Simulation summary

crystal; space group; case; theory; remark; result
Co; P63/mmc; step along [1-210] (that of faces tilted towards (10-10)) on the (10-11) surface, unreconstructed, terrace ending in a close pair of planes, one layer high, from the vicinal (20-21) surface with terraces 8.0 Å wide, lowest-energy edge termination in PBEsol, whose least coordinated atom is Co with 8 neighbours, for the Co atom with 9 neighbours within 2.92 Å; GGA-PBEsol; -; "atomic shift from the bulk-truncated position perpendicular to the vicinal plane (positive toward the vacuum) 0.01 Å; mean bond strain with respect to the bulk crystal -0.3 %; centre of gravity of the occupied d states referenced to the Fermi energy -2.06 eV; site-resolved magnetic moment 1.74 μ_B"
Ni; Fm-3m; kink in the A step (close-packed, with a square microfacet) on the (111) surface, unreconstructed, from the vicinal (659) surface with kinks 8.6 Å apart and terraces 8.1 Å wide, for the Ni atom with 8 neighbours within 2.94 Å; GGA-PBEsol; -; "atomic shift from the bulk-truncated position perpendicular to the vicinal plane (positive toward the vacuum) -0.08 Å; mean bond strain with respect to the bulk crystal -1.1 %; centre of gravity of the occupied d states referenced to the Fermi energy -1.75 eV; site-resolved magnetic moment 0.71 μ_B"
PdSi (100) surface; Pnma; MnP-type structure, axes b < a < c, 16.7 Å slab, relaxed in the 1×1 cell, a corrugated cut whose sides interlock by 0.03 Å, with Pd outermost on both sides, for the Pd atom 1.92 Å below the outermost atom; r²SCAN; -; "outward displacement from the ideal bulk position -0.04 Å; lateral displacement relative to the bulk-terminated position 0.01 Å; Bader effective charge Q -0.56 e; shortest palladium-silicon distance 2.394 Å"
Bi2O2Se (101) surface; I4/mmm; anti-ThCr2Si2-type structure, 18.6 Å slab, relaxed in the 1×1 cell, cut between atomic planes 1.10 Å apart, with Bi outermost on both sides, for the O atom 0.18 Å below the outermost atom; r²SCAN; -; "outward displacement from the ideal bulk position -0.02 Å; lateral displacement relative to the bulk-terminated position 0.38 Å; Bader effective charge Q -1.21 e; shortest oxygen-bismuth distance 2.153 Å"
WSi2; -; step along [3-31] on the (110) surface, C11b structure, unreconstructed, one layer high, from the vicinal (5 4 -3) surface with terraces 10.2 Å wide, mean over the W atoms with 8 neighbours within 3.13 Å; GGA-PBEsol; -; "atomic shift from the bulk-truncated position perpendicular to the vicinal plane (positive toward the vacuum) -0.13 Å; mean bond strain with respect to the bulk crystal -1.5 %; centre of gravity of the occupied d states referenced to the Fermi energy -2.44 eV"
SiC (0001) surface; P63mc; 6H polytype, 30.2 Å slab, relaxed in the 1×1 cell, cut between atomic planes 1.89 Å apart, with Si outermost on one side and C on the other, on the side cut with C outermost, for the outermost C atom; r²SCAN; may depend on the slab's thickness; "outward displacement from the ideal bulk position -0.16 Å; lateral displacement relative to the bulk-terminated position 0.00 Å; Bader effective charge Q -2.21 e; shortest carbon-silicon distance 1.826 Å; site-resolved magnetic moment 0.43 μ_B"
Ti2AlC; P63/mmc; (0001) surface, MAX-phase structure, 27.4 Å slab, relaxed in the 1×1 cell, cut between atomic planes 2.28 Å apart, with Ti outermost on one side and Al on the other, on the side cut with Al outermost, for the outermost Al atom; r²SCAN; r2SCAN probably overstates the clean faces' magnetism; "outward displacement from the ideal bulk position -0.06 Å; lateral displacement relative to the bulk-terminated position 0.00 Å; Bader effective charge Q -0.40 e; shortest aluminum-titanium distance 2.839 Å; site-resolved magnetic moment 0.00 μ_B"
CuAl2; I4/mcm; (001) surface, C16 structure, 16.8 Å slab, relaxed in the 1×1 cell, cut between atomic planes 1.20 Å apart, with Cu outermost on one side and Al on the other, on the side cut with Cu outermost, for the Cu atom 0.08 Å below the outermost atom; r²SCAN; -; "outward displacement from the ideal bulk position 0.13 Å; lateral displacement relative to the bulk-terminated position 0.05 Å; Bader effective charge Q -1.24 e; shortest copper-aluminum distance 2.4 Å"
ZnSe; F-43m; (111) surface, 19.6 Å slab, relaxed in the 1×1 cell, cut between atomic planes 2.45 Å apart, with Zn outermost on one side and Se on the other, on the side cut with Se outermost, for the Zn atom 0.83 Å below the outermost atom; r²SCAN; may depend on the slab's thickness; "outward displacement from the ideal bulk position 0.09 Å; lateral displacement relative to the bulk-terminated position 0.00 Å; Bader effective charge Q 0.79 e; shortest zinc-selenium distance 2.457 Å"
CdS (110) surface; F-43m; 18.7 Å slab, relaxed in the 1×1 cell, cut between atomic planes 2.08 Å apart, with Cd and S outermost on both sides, for the Cd atom 2.12 Å below the outermost atom; r²SCAN; -; "outward displacement from the ideal bulk position 0.10 Å; lateral displacement relative to the bulk-terminated position 0.00 Å; Bader effective charge Q 0.90 e; shortest cadmium-sulfur distance 2.52 Å"
MoSi2; -; step along [1-10] on the (110) surface, C11b structure, unreconstructed, one layer high, from the vicinal (3 3 -2) surface with terraces 11.7 Å wide, lowest-energy edge termination in PBEsol at midway chemical potentials, whose least coordinated atom is Si with 5 neighbours, with 1 more Si atom per period than the crystal and its terraces would have, for the Mo atom with 9 neighbours within 3.13 Å; GGA-PBEsol; -; "atomic shift from the bulk-truncated position perpendicular to the vicinal plane (positive toward the vacuum) -0.05 Å; mean bond strain with respect to the bulk crystal -1.0 %; centre of gravity of the occupied d states referenced to the Fermi energy -2.58 eV"
ZrC (210) surface; Fm-3m; 15.8 Å slab, relaxed in the 1×1 cell, cut between atomic planes 1.05 Å apart, with Zr and C outermost on both sides, for the C atom 1.87 Å below the outermost atom; r²SCAN; -; "outward displacement from the ideal bulk position 0.12 Å; lateral displacement relative to the bulk-terminated position 0.00 Å; Bader effective charge Q -2.01 e; shortest carbon-zirconium distance 2.215 Å"
Ir; Fm-3m; step along [1-12] on the (110) surface, unreconstructed, one layer high, from the vicinal (7 5 -1) surface with terraces 6.6 Å wide, mean over the Ir atoms with 11 neighbours within 3.25 Å; GGA-PBEsol; -; "atomic shift from the bulk-truncated position perpendicular to the vicinal plane (positive toward the vacuum) 0.04 Å; mean bond strain with respect to the bulk crystal -0.4 %; centre of gravity of the occupied d states referenced to the Fermi energy -3.70 eV"
Ni3Si (111) surface; Pm-3m; L12 structure, 16.0 Å slab, relaxed in the 1×1 cell, cut between atomic planes 2.00 Å apart, with Ni and Si outermost on both sides, for the Ni atom 2.00 Å below the outermost atom; r²SCAN; r2SCAN probably overstates the clean faces' magnetism; "outward displacement from the ideal bulk position -0.01 Å; lateral displacement relative to the bulk-terminated position 0.00 Å; Bader effective charge Q -0.15 e; minimum Ni-Ni distance 2.44 Å; site-resolved magnetic moment 0.17 μ_B"
BaSnO3 (100) surface; Pm-3m; cubic perovskite structure, 16.5 Å slab, relaxed in the 1×1 cell, cut between atomic planes 2.07 Å apart, with Ba and O outermost on one side and Sn and O on the other, on the side cut with Sn and O outermost, for the Ba atom 1.99 Å below the outermost atom; r²SCAN; may depend on the slab's thickness; "outward displacement from the ideal bulk position 0.04 Å; lateral displacement relative to the bulk-terminated position 0.00 Å; Bader effective charge Q 1.58 e; shortest barium-oxygen distance 2.868 Å"